[OFR2] δ-tungsten mononitride, under +6.75% shear between [0001] and [1-100]: electronic density of states near the Fermi level (within about 0.2 eV) = 0.541 states/eV per atom, average band velocity magnitude at EF = 6.408 10⁵ m/s, total energy per atom referenced to zero strain = 16.13 meV/atom, tangential stress = 7.218 GPa
[N12] CuTe4Ti2 (C2/m): electronic density of states near the Fermi level (within about 0.2 eV) = 0.762 states/eV per atom
[optB88-vdW] Cu4KS3 (P4/mmm), under biaxial strain of +2% in the (001) plane, other dimensions fixed: electronic density of states near the Fermi level (within about 0.2 eV) = 0.525 states/eV per atom
[HSE] Mn3Ir4Ga (Pmmm), -0.8% biaxial strain in the (001) plane: electronic density of states near the Fermi level (within about 0.2 eV) = 0.423 states/eV per atom, spin polarization ratio near the Fermi energy = 37.56 %, maximum local spin moment = 3.918 μ_B
[HISS] Re3Ta5 (P4/mmm): electronic density of states near the Fermi level (within about 0.2 eV) = 0.194 states/eV per atom
[GGA-PBEsol] AgCo (R-3m), +1.6% biaxial strain parallel to (0001): electronic density of states near the Fermi level (within about 0.2 eV) = 1.183 states/eV per atom, average band velocity magnitude at EF = 3.114 10⁵ m/s, spin polarization ratio near the Fermi energy = -75.19 %, maximum local spin moment = 1.767 μ_B, magnetocrystalline anisotropy energy (MAE, easy axis positive) = -0.085 meV/atom, Ku = -0.975 MJ/m³
[r²SCAN] GaPd2Pt (P4/mmm): electronic density of states near the Fermi level (within about 0.2 eV) = 0.833 states/eV per atom, average band velocity magnitude at EF = 3.477 10⁵ m/s, G_VRH = 57.45 GPa, isotropic Young's modulus in the Voigt–Reuss–Hill (VRH) scheme = 157.2 GPa, single-crystal elastic constant C11 = 244.5 GPa, single-crystal elastic constant C12 = 174.0 GPa
[OFR2] C3HfSiTa2 (R3m): electronic density of states near the Fermi level (within about 0.2 eV) = 0.359 states/eV per atom
[LDA] anti-rutile dititanium nitride, under +1.5% shear between [110] and [001]: electronic density of states near the Fermi level (within about 0.2 eV) = 0.470 states/eV per atom, total energy per atom referenced to zero strain = 1.272 meV/atom, tangential stress = 2.309 GPa
[MS2] Zr3NbAl2C2 (P3m1), -1% biaxial strain in the (0001) plane: electronic density of states near the Fermi level (within about 0.2 eV) = 0.346 states/eV per atom
[r2SCAN+SOC] Ti5Mo4Al (P4/mmm): electronic density of states near the Fermi level (within about 0.2 eV) = 1.296 states/eV per atom
[MS-B86bl] cadmium(II) selenide (Fm-3m), under +1.8% shear between [110] and [001] (remark: doubtful: the average over energy may be far from the value at the Fermi level itself, and can even change the other way): electronic density of states near the Fermi level (within about 0.2 eV) = 0.264 states/eV per atom
[HSE] TiZnAl (P63/mmc) (remark: doubtful): electronic density of states near the Fermi level (within about 0.2 eV) = 0.207 states/eV per atom
[vdW-DF] BNi2Rh4Ti2 (I4/mmm): electronic density of states near the Fermi level (within about 0.2 eV) = 0.653 states/eV per atom
[vdW-DF-cx] Ca2FeO6Pb (I4/m) (remark: not the ground state): electronic density of states near the Fermi level (within about 0.2 eV) = 0.491 states/eV per atom, spin polarization ratio near the Fermi energy = -58.07 %, maximum local spin moment = 2.104 μ_B
[r²SCAN] Co2PdFe4 (I4mm), +1.6% biaxial strain in the (110) plane: electronic density of states near the Fermi level (within about 0.2 eV) = 0.498 states/eV per atom, spin polarization ratio near the Fermi energy = -50.08 %, maximum local spin moment = 3.142 μ_B, total energy per atom referenced to zero strain = 5.602 meV/atom, average in-plane stress (tensile positive) = 4.557 GPa